Calculated properties

hexagonal Ti$_2$HoB$_6$ (P6/mmm) by PBE -> modulus of elasticity in shear 225.6 GPa, tensile modulus 504 GPa